{"compound": "K3Rb2F5", "space_group": "C2/m", "method": "r2SCAN with spin–orbit coupling", "r2SCAN gap with the coupling [eV]": 6.25}
{"compound": "NbAg3I2F6", "space_group": "C2/m", "method": "r2SCAN with spin–orbit coupling", "r2SCAN gap with the coupling [eV]": 2.45}
{"compound": "NaAgC2N2", "space_group": "C2/c", "method": "r2SCAN with spin–orbit coupling", "r2SCAN gap with the coupling [eV]": 2.81}
{"compound": "AuPbF5", "space_group": "C2/c", "method": "r2SCAN with spin–orbit coupling", "r2SCAN gap with the coupling [eV]": 1.79}
{"compound": "SnGeSe2", "space_group": "R3m", "method": "r2SCAN with spin–orbit coupling", "r2SCAN gap with the coupling [eV]": 0.00}
{"compound": "C4H6O6", "space_group": "P-1", "method": "r2SCAN with spin–orbit coupling", "r2SCAN gap with the coupling [eV]": 4.48}
{"compound": "AgLaBaCl6", "space_group": "P-31c", "method": "r2SCAN with spin–orbit coupling", "r2SCAN gap with the coupling [eV]": 3.74}
{"compound": "CdLaPO", "space_group": "R-3m", "method": "r2SCAN with spin–orbit coupling", "r2SCAN gap with the coupling [eV]": 1.59}
{"compound": "Pb2HIO6", "space_group": "P1", "method": "r2SCAN with spin–orbit coupling", "r2SCAN gap with the coupling [eV]": 3.16}
{"compound": "C10H11N3O3", "space_group": "Cc", "method": "r2SCAN with spin–orbit coupling", "r2SCAN gap with the coupling [eV]": 2.45}
{"compound": "Ga3In2P3S3", "space_group": "Pmm2", "method": "r2SCAN with spin–orbit coupling", "r2SCAN gap with the coupling [eV]": 1.57}
{"compound": "In2Tl3RbBr6", "space_group": "C2/m", "method": "r2SCAN with spin–orbit coupling", "r2SCAN gap with the coupling [eV]": 2.13}
{"compound": "IrHgTlF6", "space_group": "P-31c", "method": "r2SCAN with spin–orbit coupling", "r2SCAN gap with the coupling [eV]": 0.95}
{"compound": "BaMgSiO4 (barium magnesium orthosilicate)", "space_group": "P6_3", "method": "r2SCAN with spin–orbit coupling", "r2SCAN gap with the coupling [eV]": 4.85}
{"compound": "Cd3V2O8 (cadmium orthovanadate)", "space_group": "Cmce", "method": "r2SCAN with spin–orbit coupling", "r2SCAN gap with the coupling [eV]": 3.15}
{"compound": "RbNTeO3F4", "space_group": "P-1", "method": "r2SCAN with spin–orbit coupling", "r2SCAN gap with the coupling [eV]": 4.05}
{"compound": "C16H20N2O8", "space_group": "P-1", "method": "r2SCAN with spin–orbit coupling", "r2SCAN gap with the coupling [eV]": 2.01}
{"compound": "GeS (germanium monosulfide)", "space_group": "R3m", "observed": "GeS (Pnma): band gap 1.8 eV (300 K)", "method": "r2SCAN with spin–orbit coupling", "r2SCAN gap with the coupling [eV]": 0.44}
{"compound": "LaTlSe2", "space_group": "R-3m", "method": "r2SCAN with spin–orbit coupling", "r2SCAN gap with the coupling [eV]": 1.87}
{"compound": "AcYK2Se4", "space_group": "P2/m", "method": "r2SCAN with spin–orbit coupling", "r2SCAN gap with the coupling [eV]": 2.36}
{"compound": "SnBa2Se2S2", "space_group": "P2_1/m", "method": "r2SCAN with spin–orbit coupling", "r2SCAN gap with the coupling [eV]": 2.07}
{"compound": "AlBaSbSe4", "space_group": "P2_1/m", "method": "r2SCAN with spin–orbit coupling", "r2SCAN gap with the coupling [eV]": 1.88}
{"compound": "Rb2TeSe4", "space_group": "C2/m", "method": "r2SCAN with spin–orbit coupling", "r2SCAN gap with the coupling [eV]": 1.13}
{"compound": "ZnLiK2Br5", "space_group": "Cmc2_1", "method": "r2SCAN with spin–orbit coupling", "r2SCAN gap with the coupling [eV]": 3.37}